{"formula": "Ta3NbW3", "sg": "Amm2", "xc": "PET-MAD-S 1.6 (machine-learned potential)", "volume [Å³ per atom]": 17.1}
{"formula": "Sn3Ge2", "sg": "I-4m2", "case": "neutral point defect V_Sn (site 1 of 3), 30-atom host supercell", "xc": "DFT-r2SCAN", "density of states within about 0.4 eV of the Fermi level [states/eV per atom]": 0.211}
{"formula": "NaO2Br(010) slab", "sg": "P21/c", "case": "11.3 Å thick film", "xc": "r2SCAN+SOC", "calculated band gap [eV]": 2.54}
{"formula": "NiAgCu2Al6(010) slab", "sg": "Cm", "case": "4.1 Å thick film", "xc": "PET-OMat-S (machine-learned potential)", "surface energy [J/m²]": 1.08}
{"formula": "Ti2V2GeSi", "sg": "P4mm", "case": "neutral point defect v_Ge, 24-atom cell, chemical potentials of the pure elements", "xc": "optB88-vdW", "remark": "doubtful: it includes the strain energy of another functional's geometry", "formation energy [eV]": 3.68}
{"formula": "Ag5Pb2O6", "sg": "P-31m", "case": "Fe substituting for Ag (3-fold site), 1 in 10", "xc": "DFT-HSE06", "density of states within about 0.4 eV of the Fermi level [states/eV per atom]": 0.051, "spin polarisation near the Fermi level [%]": -0.71, "net spin moment of the cell [μB]": 4.039, "largest spin moment on one atom [μB]": 3.487}
{"formula": "TaRu2In(110) slab", "sg": "P4/mmm", "case": "9.0 Å thick film", "xc": "DFT-PBEsol", "surface energy [J/m²]": 2.18}
{"formula": "Pd2In(110) slab", "sg": "C2/m", "case": "3.7 Å thick film", "xc": "DFT-HSE06", "remark": "doubtful", "density of states within about 0.2 eV of the Fermi level [states/eV per atom]": 0.223}
{"formula": "Zr5Sb3As", "sg": "P63/mcm", "case": "point defect Sn_Sb, 1-in-12 replacement", "xc": "r2SCAN+rVV10+SOC", "density of states within about 0.4 eV of the Fermi level [states/eV per atom]": 0.516}
{"formula": "ScTi3In3(0001) slab", "sg": "P63/m", "case": "11.7 Å thick film", "xc": "r2SCAN+D3(BJ)-ATM", "remark": "doubtful: it includes the strain energy of another functional's geometry", "surface energy [J/m²]": 1.45}
{"formula": "La2Rh2In3", "sg": "C2/m", "case": "point defect Ga_In (next to 2 In, 6 La and 4 Rh), 16.7% Ga-doped", "xc": "DFT-PBEsol", "density of states within about 0.4 eV of the Fermi level [states/eV per atom]": 0.639}
{"formula": "Ti2N2S", "sg": "Cmc21", "case": "(010) surface, 11.8 Å film", "xc": "DFT-r2SCAN", "surface energy [J/m²]": 1.26}
{"formula": "PtV2Te6", "sg": "C2/m", "case": "2D sheet, layer count 2", "xc": "HISS", "density of states within about 0.2 eV of the Fermi level [states/eV per atom]": 0.216, "spin polarisation near the Fermi level [%]": 0.64, "largest spin moment on one atom [μB]": 2.001}
{"formula": "Ba2Pt5Au5", "sg": "Pmmm", "case": "point defect Ca_Ba (next to 6 Au and 12 Pt), 1-in-4 replacement", "xc": "DFT-r2SCAN", "density of states within about 0.4 eV of the Fermi level [states/eV per atom]": 0.439}
{"formula": "Zr2TiAu", "sg": "P4/mmm", "xc": "PET-OMAD-S (machine-learned potential)", "shear modulus (Hill average) [GPa]": 38.18, "Young's modulus (Hill average) [GPa]": 102.7, "elastic constant C11 [GPa]": 158.7, "elastic constant C12 [GPa]": 68.93, "elastic constant C13 [GPa]": 99.78, "elastic constant C33 [GPa]": 145.8}
{"formula": "ZrBrCl", "sg": "P21/m", "xc": "r2SCAN+D3(BJ)-ATM", "formation energy [eV per atom]": -1.82}
{"formula": "Ru2OsP12", "sg": "P1", "xc": "DFT-HSE06", "median energy of the optical transitions [eV]": 5.072}
{"formula": "CaGe2As2", "sg": "R-3m", "xc": "rVV10", "formation energy [eV per atom]": -0.44}
{"formula": "ScTi4Rh5", "sg": "P4/mmm", "case": "neutral point defect V_Ti (14-fold site), 40-atom cell, chemical potentials of the pure elements", "xc": "DFT-HSE06", "remark": "doubtful: it includes the strain energy of another functional's geometry", "formation energy [eV]": 1.60}
{"formula": "HfTaS2Se2", "sg": "P-3m1", "case": "point defect I_Se, 1-in-8 replacement", "xc": "HSE03", "density of states within about 0.4 eV of the Fermi level [states/eV per atom]": 0.263}
{"formula": "Sc3AsS2", "sg": "P-3m1", "case": "point defect Sb_As, 1-in-4 replacement", "xc": "DFT (LDA)", "density of states within about 0.4 eV of the Fermi level [states/eV per atom]": 0.465}
{"formula": "Pb3Sn2Se5(11-20) slab", "sg": "R-3m", "case": "8.5 Å thick film", "xc": "DFT-HSE06", "electron affinity [eV]": 3.37}
{"formula": "Pd3CuGa2", "sg": "C2/c", "xc": "HSE12s", "density of states within about 0.4 eV of the Fermi level [states/eV per atom]": 0.214}
{"formula": "Fe2CoGe", "sg": "F-43m", "case": "Si substituting for Ge, 1 in 8", "xc": "DFT-PBEsol", "density of states within about 0.4 eV of the Fermi level [states/eV per atom]": 0.625, "spin polarisation near the Fermi level [%]": 0.08, "net spin moment of the cell [μB]": 39.84, "largest spin moment on one atom [μB]": 2.701}
{"formula": "La2RhSe(11-20) slab", "sg": "R-3m", "case": "8.2 Å thick film", "xc": "DFT-PBEsol", "work function [eV]": 3.07}
{"formula": "Cd2SSe", "sg": "I212121", "case": "neutral point defect V_S (site 1 of 2), 32-atom host supercell", "xc": "DFT-r2SCAN", "mean outward shift of the defect site's first shell of neighbours [Å]": -0.232, "largest shift of a host atom [Å]": 0.723}
{"formula": "Ni6In2N(111) slab", "sg": "Fm-3m", "case": "17.3 Å thick film", "xc": "DFT-r2SCAN", "mean distance to the nearest neighbour [Å]": 2.058, "distance between the film's outermost nuclei [Å]": 15.93, "shortest distance between two atoms [Å]": 1.845}
{"formula": "Ti3MoC4(100) slab", "sg": "I4/mmm", "case": "4.3 Å thick film", "xc": "DFT-r2SCAN", "density of states within about 0.2 eV of the Fermi level [states/eV per atom]": 0.386}
{"formula": "alpha-cristobalite GeO2(101) slab", "case": "4.1 Å thick film", "xc": "SCAN+rVV10", "remark": "doubtful: it includes the strain energy of another functional's geometry", "surface energy [J/m²]": 0.47}
{"formula": "NiV2Se4", "sg": "C2/m", "case": "(010) surface, 6.7 Å film", "xc": "SG4", "work function [eV]": 4.85}
{"formula": "MoO3", "sg": "P1", "case": "neutral point defect V_O (site 9 of 12), 32-site supercell, μ_Mo at the Mo-rich limit", "xc": "DFT-HSE06", "remark": "doubtful: it includes the strain energy of another functional's geometry", "formation energy [eV]": 1.23}
{"formula": "Si7C", "sg": "Pm", "case": "point defect As_Si (site 2 of 7), 1-in-28 replacement", "xc": "GFN1-xTB (tight binding)", "remark": "doubtful: this method may have relaxed the cell to another structure than the given one", "density of states within about 0.4 eV of the Fermi level [states/eV per atom]": 0.260}